Simulation summary

HSE06 predicts that Na at the Hf position in monoclinic hafnium oxide (total magnetic moment 1 μB for q = 0 and 0 μB for q = -1, metastable configuration at q = -1) (remark: the carrier changes its orbital on the way; one vibration describes it poorly; the host also self-traps holes; such barriers missed their lab check, and real ones can be far lower) has a Marcus capture barrier (hole capture at charge -1) of 0.00 eV.
HISS gives Fe at the Si position in α-quartz silica (total magnetic moment 4 μB for q = 0 and 5 μB for q = -1, metastable configuration at q = -1) (remark: such barriers missed their lab check, and real ones can be far lower) a Marcus capture barrier (hole capture at charge -1) of 0.25 eV.
r2SCAN predicts that Au on a lattice site neighboring C on a lattice site in silicon-I (M_tot = 0 μ_B at q = +1, M_tot = 1 μ_B at q = 0) (remark: such barriers missed their lab check, and real ones can be far lower) has a Marcus capture barrier (electron capture at charge +1) of 1.56 eV, a classical capture barrier from the configuration-coordinate curves (hole capture at charge 0) of 0.01 eV and a Marcus capture barrier (hole capture at charge 0) of 0.01 eV.
HISS gives Mo at the Ga position in wurtzite gallium nitride (M_tot = 0 μ_B at q = +3, M_tot = 1 μ_B at q = +2) (remark: such barriers missed their lab check, and real ones can be far lower) a Marcus capture barrier (electron capture at charge +3) of 1.95 eV, a classical capture barrier from the configuration-coordinate curves (hole capture at charge +2) of 0.02 eV and a Marcus capture barrier (hole capture at charge +2) of 0.02 eV.